compound; space group; system; theory; remark; result
β-gallium oxide; -; C–Ca complex (C_O–Ca_Ga), in its lowest form at each charge; DFT-HSE06; "the pair may not be bound; the supercell may bias an open shell's anisotropy; its two charges lie on unlike sites or axes; not checked against measurements"; "(0/-2) charge transition level above the VBM at -1.5% hydrostatic volume change 3.737 eV; (0/-2) charge transition level above the VBM at +1.5% hydrostatic volume change 3.594 eV; defect level E(0/-2) − Ev, (001) biaxial strain of -2% 3.838 eV; defect level E(0/-2) − Ev, (001) biaxial strain of +2% 3.377 eV; (0/-2) charge transition level above the VBM at -1% strain under uniaxial stress along [100] 3.710 eV; (0/-2) charge transition level above the VBM at +1% strain under uniaxial stress along [100] 3.614 eV"
cubic yttrium oxide; Ia-3; F–Hf complex (F_O–Hf_Y), in its lowest form at each charge; DFT-HSE06; "the pair may not be bound; its two charges lie on unlike sites or axes; not checked against measurements"; "(+2/0) charge transition level above the VBM at -1.5% hydrostatic volume change 4.680 eV; (+2/0) charge transition level above the VBM at +1.5% hydrostatic volume change 4.647 eV; (+2/0) transition level above the valence band maximum under -2% biaxial (001) in-plane strain, for the lowest-energy orientation 4.663 eV; (+2/0) transition level above the valence band maximum under +2% biaxial (001) in-plane strain, for the lowest-energy orientation 4.583 eV; thermodynamic transition level (+2/0) relative to the valence band maximum, uniaxial stress along [110] giving -1% strain, energetically preferred orientation 4.653 eV; thermodynamic transition level (+2/0) relative to the valence band maximum, uniaxial stress along [110] giving +1% strain, energetically preferred orientation 4.649 eV"
HfSiO4; I41/amd; Si on Hf's site next to Ti on Hf's site, in its lowest form at each charge; DFT-HSE06; "the supercell may bias an open shell's anisotropy; it may have changed its form; not checked against measurements"; "(0/-1) charge transition level above the VBM at -1.5% hydrostatic volume change 3.751 eV; defect level E(0/-1) − Ev, (001) biaxial strain of -2% 3.914 eV"
α-alumina; R-3c; Ge–Zn complex (Ge_Al–Zn_Al), in its lowest form at each charge; DFT-HSE06; "the supercell may bias an open shell's anisotropy; its two charges lie on unlike sites or axes; not checked against measurements"; "(+1/0) charge transition level above the VBM at -1.5% hydrostatic volume change 0.464 eV; (+1/0) charge transition level above the VBM at +1.5% hydrostatic volume change 0.446 eV; defect level E(+1/0) − Ev, (001) biaxial strain of -2% 0.452 eV; defect level E(+1/0) − Ev, (001) biaxial strain of +2% 0.268 eV; thermodynamic transition level (+1/0) relative to the valence band maximum, uniaxial stress along [100] giving -1% strain, energetically preferred orientation 0.472 eV; thermodynamic transition level (+1/0) relative to the valence band maximum, uniaxial stress along [100] giving +1% strain, energetically preferred orientation 0.443 eV"